When CrNb$_2$CN$_2$ (space group Immm, orthorhombic) is calculated with DFT-PBEsol, the magnetization M is 0.33 μ_B/atom.